Task: estimate the r²SCAN result for Sc on the Al site at the Σ5 (210)[001] symmetric tilt grain boundary of L1_2 Al$_3$Sc (solute coverage of 0.89 nm⁻²).
Answer: minimum Sc–Al separation 2.82 Å, closest Sc-Sc approach 3.03 Å and expansion normal to the boundary relative to the clean boundary 0.05 Å